Crystal & Symmetry & Case & Method & Calculated electronic band gap [eV] \\
\hline
Sr$_2$V$_{0.25}$Ti$_{0.75}$O$_4$ & #139 & random alloy & DFT-HSE06 & 2.73 \\
CdZnSn$_2$As$_4$ & #82 & - & r2SCAN+rVV10 & 0.15 \\
CuAl$_x$Sc$_{1-x}$O$_2$ (x = 0.633) & #194 & random alloy & DFT-HSE06 & 3.55 \\
Gd$_x$Ca$_{1-x}$TiO$_3$ (x = 0.75) & #62 & random alloy & DFT-HSE06 & 1.28 \\